First-principles data

Within optB88-vdW, orthorhombic C$_3$H$_5$Br$_5$NNb [Pna2$_1$, No. 33] (remark: doubtful: it includes the strain energy of another functional's geometry) is found to have a formation energy per atom of -0.57 eV atom⁻¹.
Within DFT (r2SCAN), FePt3Ni12 [P4/mmm] (at 2 GPa) is found to have a change in cell volume of -0.878 %.
La4SiGe3 [Cm] was studied in hybrid DFT (HSE06), where its computed energy band gap equals 0.00 eV.
monoclinic CoPtAl$_2$ [P2$_1$, No. 4] (+1.5% strain applied along the [100] axis) was studied in PET-OMat-S (machine-learned potential), where its strain-induced change in total energy equals 1.763 meV atom⁻¹ and its longitudinal stress in uniaxial tension (+) or compression (−) equals 2.748 GPa.
Within DFT (PBEsol), Hf6VCrMn8 [I4/mmm] (remark: doubtful) is found to have a minimum optical phonon frequency ω$_{min}$ at the Γ point (imaginary modes negative) of 47.51 cm^-1.
Hg2Ge2SeS [Fmm2] was studied in DFT (r2SCAN), where its computed energy band gap equals 0.00 eV.
Within DFT (PBEsol), monoclinic Y$_2$Sn$_3$Si$_2$ [C2/m, No. 12] (remark: without LO-TO splitting) is found to have a top zone-centre optical mode of 373 cm^-1.
tetragonal Mn$_2$AuCuN [P4/mmm, No. 123] was studied in DFT (PBEsol) (remark: doubtful), where its formation energy per atom equals -0.18 eV atom⁻¹.
trigonal TlPbSbBr$_6$ [P312, No. 149] was studied in PET-OMAD-S (machine-learned potential), where its C44 equals 5.65 GPa, its ν$_{VRH}$ equals 0.381, its polycrystalline P-wave velocity equals 1.949 km s⁻¹, its aggregate shear-wave velocity V$_S$ equals 0.855 km s⁻¹ and its Debye temperature from elastic wave velocities equals 86.12 K.
monoclinic FeAlO$_4$ [P2$_1$/c, No. 14] (fixed RuAlO$_4$ cell) was studied in DFT (r2SCAN), where its average nearest-neighbor distance equals 1.874 Å and its average Fe-site bond length (6 nearest neighbors) equals 1.896 Å.
Within DFT (PBEsol), monoclinic Ba$_4$Sn$_2$As$_5$ [P2/m, No. 10] is found to have an electronic density of states near the Fermi level (within about 0.4 eV) of 0.476 states/eV per atom.
Within GLLB-SC, CuAlSSe [I212121] (+1% biaxial strain in the (010) plane) is found to have a computed lowest direct bandgap of 3.104 eV.